formula  space group  system  functional  remark  result
amorphous InGaZnO_x (In/Ga/Zn molar ratio 1/2/1)  -  O atom (neighbours Ga at 1.84 Å (which has 4 O), Ga at 1.86 Å (4 O), Zn at 1.90 Å (4 O); 2.65 Å from the defect) at an O vacancy holding one H (charge +1; as H on metal; the missing O was bonded to 3 Ga; nearest metals Ga at 1.7 Å, Ga at 2.7 Å, Zn at 3.2 Å, Ga at 3.3 Å and Zn at 3.5 Å)  r2SCAN  such values missed their lab check; a learned potential made the glass  electric quadrupole coupling constant C_Q of the O-17 nucleus 5.80 MHz; quadrupole asymmetry parameter η 0.36
alpha-tungsten monoboride  I41/amd  structure optimized with r2SCAN  PBEsol  -  Sharvin conductance per unit area through the (001) plane 0.575 ×10¹⁵ S/m²; Sharvin conductance per unit area through the (100) plane 0.782 ×10¹⁵ S/m²; Sharvin conductance per unit area through the (110) plane 0.752 ×10¹⁵ S/m²; Sharvin conductance per unit area through the (101) plane 0.778 ×10¹⁵ S/m²; Sharvin conductance per unit area through the (111) plane 0.751 ×10¹⁵ S/m²
Co4 cluster adsorbed on clean GaN(10-10)  -  unreacted with the surface  r2SCAN+rVV10  this method missed its lab check; the flat form isn't level  energy of the heaped or upright form less the flat-lying form 0.46 eV
amorphous HfO2 with 6.7×10¹⁴ OH/cm²  -  reaction SiMe2(nBu)(NMe2) → SiMe2(nBu)* + NMe2* (SiMe2(nBu)(NMe2) = butyl(dimethylamino)dimethylsilane), simulation cell cross-section 1.19 nm²  r2SCAN+rVV10  this method missed its lab check on barriers; a lower path may exist; one patch of a glass that a learned potential made  energy of the transition state with respect to the separated reactants 0.29 eV
wurtzite cadmium selenide  P63mc  B-for-Se substitution  r2SCAN+rVV10 with HSE06 band edges  spin-orbit coupling matters here, and is left out  E(3+/0) - E_VBM 0.80 eV; E_CBM - E(3+/0) 0.79 eV; E(0/1-) - E_VBM 1.04 eV; E_CBM - E(0/1-) 0.54 eV
F_O in amorphous Ga-Zn oxide (Ga:Zn = 1:5)  -  average of 4 substituted O sites with 1 Ga and 3 Zn neighbors  HSE06  a learned potential made the glass; not checked against measurements; some of its traps are shallow in r2SCAN, and may ionise in a larger cell  E_CBM - E(1+/1-) -0.32 eV
pristine (101) face of TiO2 in the anatase structure  -  ordered monolayer of the phosphonic acid C2H7O3P (R-PO(OH)2 → RPO3H* + H*, R = ethyl, H* on a surface anion), packing density 2.58 molecules/nm², 1 per supercell  rev-vdW-DF2  -  mean number of surface anchoring bonds 2 per molecule; mean bond length between adsorbate O and surface Ti 2.04 angstrom
otherwise H-passivated Si(110) surface  -  reaction SbH3(g) → SbH2* + H* (dissociative adsorption) at two top atoms that surface each other across a trough (bare Si and bare Si), periodic surface cell, 1.25 nm²  HSE06-D3(BJ)//r2SCAN+rVV10  not checked against measurements  reaction energy with the separated reactants as the zero of energy, to the product -2.91 eV
SrPtSi  P213  structure optimized with r2SCAN  HSE06 + Boltzmann transport with a constant mean free path  the same calculation in r2SCAN missed its lab check  ordinary Hall coefficient for ω_cτ ≪ 1 at 295 K (R_H < 0 for electrons) 11.5 ×10⁻¹⁰ m³/C
wurtzite GaN with In on 41.7% of the cation sites  -  stress-free, one quasi-random Ga28In20N48 cell  PBEsol  not checked against measurements  unit-cell parameter a 3.328 angstrom; c-axis lattice constant 5.404 angstrom
clean TiN(100) vs. amorphous Si3N4 (4.3 NH2/nm², 4.3 NH/nm²)  -  initial uptake of RuO4 after the inhibitor butylamine (100 Pa; a full layer wherever it stays), at 10 Pa precursor  transition-state theory on optB88-vdW//r2SCAN+rVV10 (no better than guessing on published processes)  r2SCAN+rVV10 missed its lab check on sticking probabilities; first steps on ideal surfaces, not a film's selectivity; one patch of a glass that a learned potential made; the slab has a lower form; this approach missed its lab check on selectivity; uptake on Si3N4 may be too low; uptake on TiN(100) is rough  decimal log of the ratio of uptake rates on TiN(100) and on Si3N4 at 150 °C 0.4; decimal log of the ratio of uptake rates on TiN(100) and on Si3N4 at 250 °C 1.0
isolated neutral As–Te diatomic system  -  CM-frame energies, classical scattering off the repulsive wall of the lowest electronic state found  scalar-relativistic LDA  not checked against measurements  momentum transfer cross-section σ_mt at a collision energy of 100 eV 4.81 Å²; momentum transfer cross-section σ_mt at a collision energy of 300 eV 3.04 Å²; momentum transfer cross-section σ_mt at a collision energy of 1000 eV 1.71 Å²; momentum transfer cross-section σ_mt at a collision energy of 3000 eV 0.891 Å²
Heusler LaAg2In  -  structure optimized with r2SCAN  HSE06 + Boltzmann transport with a constant mean free path  the same calculation in r2SCAN missed its lab check; the lattice has imaginary phonons at 295 K in one or more functionals  ordinary Hall coefficient for ω_cτ ≪ 1 at 295 K (R_H < 0 for electrons) 4.12 ×10⁻¹⁰ m³/C
dissociative (e,2e) reaction of gas-phase CCl2I2 leading to neutral CClI2 and the Cl⁺ ion  -  -  B2GP-PLYP-D3(BJ)//ωB97X-D3(BJ)  this method's mean absolute error is over its lab check's limit  thermodynamic threshold (T = 0 K) 15.67 eV
IrSi  Pnma  free-standing 0.63 nm thick (001) film, 8 atomic layers, both faces Si-terminated and cut 0.89 Å above the next Ir layer  r2SCAN  -  relaxed interlayer distance between layers 1 and 2 from the top 0.874 angstrom; relaxed interlayer distance between layers 2 and 3 from the top 0.301 angstrom; relaxed interlayer distance between layers 3 and 4 from the top 1.083 angstrom
titanium carbide  Fm-3m  Co diffusion by exchange with a vacancy, substitutional on the C site, paired with V_C  r2SCAN  not checked against measurements; a lower path may be missing; activation energies built on it missed their lab check  migration barrier in all three dimensions 2.41 eV; peak energy of the highest impurity–vacancy exchange step, measured from the most strongly bound impurity–vacancy pair 0.37 eV
the gas-phase ion-pair formation e⁻ + WF5(OtBu) → WF5⁻ + OtBu⁺ (rearranged) + e⁻  -  -  PBE0-D3(BJ)//ωB97X-D3(BJ)  not checked against measurements  thermodynamic threshold (T = 0 K) 7.69 eV
Ru (0001), bare  -  inhibitor layer of benzenethiol (bound by PhSH → C6H5* + S* + ½ H2), 0.6 molecules per nm² in a 1.57 nm² surface cell  r2SCAN+rVV10  the first product reacted further; this form may be reached only by further steps  fractional surface coverage by the molecules' van der Waals spheres 0.29; largest opening diameter 8.1 angstrom; mean z_top of the molecules above the surface 2.7 angstrom
gaseous ZrH2Cl2⁻  -  doublet, anion of: dichlorodihydridozirconium  ωB97X-D3(BJ)  -  energy of zero-point vibrations 0.327 eV; lowest harmonic vibrational frequency 68 cm⁻¹; largest harmonic wavenumber 1544 cm⁻¹
low-density a-InGaZnO4 (ρ = 5.53 g/cm³)  -  Ga atom (with a share of the trapped electrons; neighbours O at 1.81, 1.91 and 1.96 Å; nearest metal In at 2.60 Å; 1.54 Å from the defect) at an O vacancy (charge 0; the missing O was bonded to 1 In and 2 Ga; nearest metals Ga at 1.5 Å, In at 1.7 Å, Ga at 2.5 Å, Zn at 3.3 Å and In at 3.4 Å)  r2SCAN  not checked against measurements; a learned potential made the glass; with the core hole its sign may differ  initial-state Ga 1s binding energy relative to the average for gallium in the defect-free film -0.26 eV; initial-state Ga 1s core-level binding energy shift relative to the same atom in the defect-free structure -0.35 eV
(CH3)2NH adsorbed on the clean Cu(100) surface  -  0.99 intact molecules per nm²  vdW-DF2  -  closest bonding distance of adsorbate N to surface Cu 2.23 angstrom
zircon-type hafnium silicate  -  complex of H at an interstitial site and a N-for-O substitution, charge +1, spin 1/2, about C1 symmetry, nucleus: O with 1 Si at 1.64 Å and 2 Hf at 2.12 to 2.31 Å, 2.77 Å from the atom with the most spin  HSE06  this charge is never the stable one  ¹⁷O principal hyperfine coupling constant (smallest in magnitude) -1.19 MHz; intermediate-magnitude principal value of the ¹⁷O hyperfine tensor -1.35 MHz; largest-magnitude principal value of the ¹⁷O hyperfine tensor -15.4 MHz; core contribution to the ¹⁷O Fermi contact term 3.67 MHz
wurtzite aluminum nitride  P63mc  Al-on-N antisite, charge +1, spin 3/2, about C3v symmetry, nucleus: Al with 3 N at 1.85 to 1.86 Å and 1 Al at 2.37 Å, 2.37 Å from the atom with the most spin, mean of 3 alike  r2SCAN on HSE06 geometries  -  aluminum-27 nuclear quadrupole coupling eQV_zz/h 7.48 MHz; atomic spin population (Voronoi partitioning) 0.237 electrons
amorphous Si3N4 with 4.3 NH2 and 4.3 NH per 100 Å² of surface  -  tetrakis(dimethylamido)hafnium adsorbed on a full inhibitor layer of CF3COOH (bound by CF3COOH + NH2* → C2O2F3* + NH3; 3.4 per nm²), 10 Pa gas pressure, 1.16 nm² cell  transition-state theory on optB88-vdW//r2SCAN+rVV10  not checked against measurements; one patch of a glass that a learned potential made; the slab has a lower form; with estimated vibrations  log10 of the equilibrium fractional coverage by the intact molecule at 250 °C, ignoring reactions -5.4